First-principles data

BiSeBr (P63mc), two-dimensional structure, thickness of 3 layers
functional: PBEsol+D3(BJ)
remark: doubtful
EA: 5.41 eV

BiAlO3, (100)-oriented slab, ca. 8 Å thick, in the ordered crystal's own setting, outermost Bi sites occupied by La
functional: HLE17
EA: 4.76 eV

In2Al2N3P (P3m1), (11-20)-oriented surface, 5.1 Å thick
functional: r2SCAN
EA: 4.18 eV

MgY2F8 (C2/m), (110)-oriented surface, 11.0 Å thick
functional: HISS
EA: 1.12 eV